Simulation summary

r2SCAN+D3(BJ) run on InSbSe3 [Cmc21], sheet, 2 layers finished: conduction-band effective mass = 0.31 m0